DFT results

A Zn substitutional (ZnSi) in diamond cubic Si (charge 0, spin 1, about C3v symmetry, nucleus: Si with 4 Si at 2.34 to 2.36 Å, 3.81 Å from the atom with the most spin, mean of 3 alike) was studied in r2SCAN on HSE06 geometries (remark: the ground state is unsure; sensitive to the k-mesh), where its ∫(ρ↑ − ρ↓) dV over the atom's Voronoi cell equals 0.018 electrons.